Simulation summary

Within r2SCAN+rVV10, initially clean anatase TiO2(001) after adsorption of 0.8 HF/nm² (lateral cell area of 1.28 nm²) (remark: a rebuilt layer, which a real surface needn't reach; from a provisional projection; the starting surface has a lower form) is found to have a mean H-O ICOHP for added H bonded to 1 O of -9.41 eV and an avg. H-O bond order from ICOBI, added H on 1 O of 0.79.